{"formula": "CdInPS", "sg": "R3m", "case": "In vacancy", "xc": "r2SCAN+rVV10 with HSE06 band edges", "remark": "further charges may be stable", "trap level E_t − E_v (+1/+3) [eV]": 0.27, "trap depth E_c − E_t (+1/+3) [eV]": 1.31, "trap level E_t − E_v (-1/+1) [eV]": 1.23, "trap depth E_c − E_t (-1/+1) [eV]": 0.35, "trap level E_t − E_v (-2/-1) [eV]": 1.27, "trap depth E_c − E_t (-2/-1) [eV]": 0.31}
{"formula": "w-AlN", "case": "zinc atom occupying an aluminum lattice site (ZnAl), Δμ at the growth limit of lowest defect ΔH_f", "xc": "r2SCAN with HSE06 band edges", "remark": "further charges may be stable", "formation energy E_f of the defect with charge 0 for a Fermi level at the top of the valence band [eV]": 2.64, "formation energy E_f of the defect with charge -1 for a Fermi level at the top of the valence band [eV]": 3.93}